Calculated properties

At the HISS level, Sn substituting for Sb (site 1 of 5) in In2Ga4PSb5 (P3m1) (1 in 20) shows a calculated highest occupied to lowest unoccupied eigenvalue gap of 0.000 eV.
At the EAM (force field) level, a (100)-oriented surface of Zr8Au (I4/mmm) (9.6 Å slab) shows a surface energy per unit area of 1.48 J/m2.
According to PBEsol, a (100)-oriented surface of NbNi2Si2 (I4/mmm) (3.6 Å slab) has a surface energy per unit area of 2.53 J/m2.
At the r2SCAN level, a thin (100)-oriented layer of Ru2Co3 (film thickness ~11 Å, {211}-oriented with respect to the parent cubic axes, Fe in place of the outermost Ru) shows a near-Fermi-level density of states (DOS, window half-width ≈ 0.2 eV) of 0.997 states/eV per atom, a near-EF spin polarization of -20.52 % and a largest atomic spin magnetic moment of 3.127 μ_B.
At the PBEsol level, neutral antisite magnesium on the zinc sublattice in a sheet of MgZnBi (24 atoms per supercell) (remark: doubtful) shows a work function of 3.83 eV.
At the PBEsol level, a (001)-oriented surface of Ce2Ni2Sn (Immm) (7.7 Å slab) shows a work function of 2.37 eV.
According to r2SCAN, neutral copper in an interstitial position in Lu2GeSiO7 (Cm) (33 atoms per supercell) has a maximum displacement of a host atom from its unrelaxed position of 0.954 Å.
At the HSEsol level, the (001) surface of LiRuO3 (Pnma) (10.0 Å film) (remark: doubtful) shows a calculated direct gap Eg,dir of 0.443 eV.
According to HSE06, AuAg2InSn (Fmm2) has a near-Fermi-level density of states (DOS, window half-width ≈ 0.4 eV) of 0.323 states/eV per atom.
At the AM05 level, triclinic CuWO4 (remark: not the ground state) shows a net magnetic moment μ of 0.02 μ_B/atom.
According to r2SCAN, the neutral hafnium vacancy (next to 1 C and 3 N) in Hf2CN (R3m) (28 atoms per supercell) has a near-Fermi-level density of states (DOS, window half-width ≈ 0.4 eV) of 0.222 states/eV per atom.
At the PBEsol level, KYIn2I6 (R3) shows a calculated widest gap in the density of states around EF of 2.185 eV and a calculated highest occupied to lowest unoccupied eigenvalue gap of 2.185 eV.
According to r2SCAN, a (010)-oriented surface of Hg2Zn3Se4Te (R3m) (8.4 Å slab) has a surface energy per unit area of 0.23 J/m2.
At the PBEsol level, Hg substituting for Bi (site 2 of 2) in CaBi2HfO6 (R3) (1 in 6) shows a calculated widest gap in the density of states around EF of 1.613 eV and a calculated highest occupied to lowest unoccupied eigenvalue gap of 0.067 eV.
According to optB88-vdW, B substituting for Ge (site 10 of 12) in SnGe3 (Cm) (1 in 36) (remark: doubtful: it includes the strain energy of another functional's geometry) has a ΔE_sub of 1.37 eV.
At the AM05 level, an arsenic dopant on a silicon site in HfNi2Si2 (I4/mmm) (1 in every 18 substituted) (remark: doubtful: it includes the strain energy of another functional's geometry) shows a ΔE_sub of 0.70 eV.
According to r²SCAN+D3(BJ), an isolated sheet of TaSn2S4Se2 (C2/m) (layer number N = 1) has an average nearest-neighbour interatomic distance of 2.538 Å, a geometric thickness (center to center of the outermost atoms) of 3.162 Å, an a-axis length of 3.593 Å and a b-axis length of 19.66 Å.
At the HSE06 level, a (101)-oriented surface of Ir8Pt (I4/mmm) (3.5 Å slab) (remark: doubtful: it includes the strain energy of another functional's geometry) shows a surface energy per unit area of 2.90 J/m2.
At the HSE06 level, a chlorine dopant on a fluorine site in Na2SnF6 (P-31m) (1 in every 36 substituted) shows a ΔE_sub of 2.53 eV.
At the HSEsol level, the neutral yttrium vacancy in YRh4Ga2Al (R-3m) (32 atoms per supercell) shows a near-Fermi-level density of states (DOS, window half-width ≈ 0.4 eV) of 0.172 states/eV per atom.
At the HSEsol level, the neutral molybdenum vacancy (site 2 of 2) in WMo2SnS8 (P3m1) (36 atoms per supercell) shows a near-Fermi-level density of states (DOS, window half-width ≈ 0.4 eV) of 0.047 states/eV per atom.
According to evGW0@r²SCAN, a selenium dopant on a carbon site in MgC2 (P42/mnm) (1 in every 32 substituted) (remark: doubtful) has a calculated widest gap in the density of states around EF of 1.967 eV.
At the HSE06 level, a bismuth dopant on an indium site in MnCo2InN (P2/m) (1 in every 6 substituted) (remark: not the ground state; doubtful: it includes the strain energy of another functional's geometry) shows a ΔE_sub of 1.05 eV.
At the HSE06 level, a neutral N vacancy (site 3 of 4) in ScIn6AlN8 (C2/m) (32-atom cell, from the pure elements) (remark: doubtful: it includes the strain energy of another functional's geometry) shows an E_f of 2.72 eV.
According to r²SCAN+rVV10, the (110) surface of Co2P2O7 (C2/m) (10.0 Å film) has an EA of 4.78 eV.
According to r2SCAN, a gadolinium dopant on an yttrium site in AlB2-type YB2 (1 in every 18 substituted) has a ΔE_sub of 0.41 eV.
At the HSE06 level, a (11-20)-oriented surface of Co4PtNi (P6/mmm) (8.0 Å slab) (remark: doubtful: the cells may be in different spin or electronic states, so their differences needn't come from the stated change) shows a near-Fermi-level density of states (DOS, window half-width ≈ 0.2 eV) of 0.282 states/eV per atom, a near-EF spin polarization of -14.74 % and a largest atomic spin magnetic moment of 2.326 μ_B.
At the HSE06 level, a (110) film of MnRhTe (about 11 Å thick (on the ordered crystal's own axes)) shows a net magnetic moment μ of 1.37 μ_B/atom.
At the HSE06 level, a gallium dopant on a zinc site in BaLaAu2Zn2 (P-3m1) (1 in every 8 substituted) shows a near-Fermi-level density of states (DOS, window half-width ≈ 0.4 eV) of 0.608 states/eV per atom.
At the PET-OMat-S (machine-learned potential) level, the (110) surface of ScAu2Al (Fm-3m) (6.9 Å film) shows a surface energy per unit area of 1.04 J/m2.
At the r2SCAN level, a (11-20)-oriented surface of hexagonal NbSi2 (4.0 Å slab) shows an average nearest-neighbour interatomic distance of 2.519 Å, a distance between the top and bottom atomic planes of the slab of 2.375 Å and a separation of the closest pair of atoms of 2.478 Å.
At the r2SCAN level, an iron dopant on a copper site in PtAgCuAl3 (Pmm2) (1 in every 4 substituted) shows an a-axis length of 4.135 Å, a b-axis length of 4.159 Å, a cell parameter along the c axis of 5.982 Å, a mean dopant-site bond length (CN = 8) of 2.534 Å and a ΔV/V (per-atom volumes) of 0.310 %.